DFT results

- HfSi2 (Cmcm), Si-rich by 0.2 at.%: PBEsol + dilute-defect thermodynamics (remark: the same calculation in r2SCAN missed its lab check on diffusion in compounds; a lower path may exist) effective activation energy at 300 °C of diffusion by the Hf vacancy, formation plus migration (along c) 5.46 eV, effective activation energy at 300 °C of diffusion by the Si antisite-vacancy pair, formation plus migration (along c) 4.19 eV, effective activation energy at 300 °C of diffusion by the divacancy, formation plus migration (along c) 3.67 eV, effective activation energy at 300 °C of diffusion by the Hf interstitial, formation plus migration (along c) 8.14 eV